Computed values

Calculations on Al2TeSe4 in I4/m with r²SCAN yield an a of 7.686 Å, a unit-cell parameter c of 6.365 Å, a ρ_calc of 4.393 g cm⁻³, a mean nearest-neighbor separation of 2.473 Å, a minimum first-shell distance around Te of 2.840 Å and a maximum first-shell Te–neighbour separation r_max of 2.840 Å.

Calculations on selenious anhydride in Ama2 with AFQMC yield a cohesive energy of the solid of 3.399 eV atom⁻¹.